First-principles data

Crystal  Case  Theory  Remark  Energy barrier measured from the isolated adsorbed reactants [eV]
surface reaction Mo(OH)Cl4* + H* ⟶ MoCl4* + H2O* on the Mo(110) slab  -  rev-vdW-DF2  this method missed its lab check; only an estimate, as no saddle converged  0.90
reaction cod* + O* → cyclo[CH2CH2CHCHCH2CHCHCH]* + OH* on Rh(111)  cod: 1,5-cyclooctadiene  rev-vdW-DF2  this method missed its lab check  1.02
the reaction AlH3I* + TiI3* → TiHI3* + AlH2I* on Al-terminated γ-TiAl(110)  -  optB88-vdW//rev-vdW-DF2  the same calculation in rev-vdW-DF2 missed its lab check; a bond is so stretched that an adsorbate may be little more than its pieces; the saddle is only one stage's, and another may be higher; DFT didn't follow the whole path  0.25
the reaction CH3NCH2* + O* → CH3NCH* + OH* on Ru(0001)  -  rev-vdW-DF2  this method missed its lab check  1.29
surface reaction CCHCH2CCCHCHC* + O* ⟶ CCHCHCCCH2CC* + OH* on the Ir(211) slab  -  RPBE//rev-vdW-DF2  -  2.05
TiI* + H* → Ti* + HI* step on the Al-terminated (110) facet of Al3Ti  -  RPBE//rev-vdW-DF2  a lower minimum lies just before the saddle; the top lies below the separated reactants or products  2.13
reaction RhCl3* + Si* → RhCl2* + SiCl* on Si-terminated MnP-type RhSi(011) (axes b < a < c)  -  RPBE//rev-vdW-DF2  the saddle has no imaginary mode on a rigid slab; the barrier may be too low, as DFT didn't follow the whole path  0.28
elementary step *ScBr3 + *Al → *ScBr2 + *AlBr on the Al–Sc-terminated (111) surface of Al3Sc  -  RPBE//rev-vdW-DF2  -  0.71
reaction SiF* + H* → HF* + Si* on Ni/Si-terminated NiSi(010) (axes b < a < c)  -  r2SCAN+rVV10//rev-vdW-DF2  the same calculation in rev-vdW-DF2 missed its lab check  2.54
acac(ads) + N$_2$H$_4$(ads) → Hacac(ads) + NH$_2$NH(ads) on Cu(111)  Hacac: acetylacetone (enol), acac: acetylacetonate  r2SCAN+rVV10//rev-vdW-DF2  the same calculation in rev-vdW-DF2 missed its lab check; a lower minimum lies just before the saddle  0.55
the reaction NH* + O* → OH* + N* on Si-terminated tetragonal WSi2(112)  -  r2SCAN+rVV10//rev-vdW-DF2  the same calculation in rev-vdW-DF2 missed its lab check; the surface itself rearranges  0.84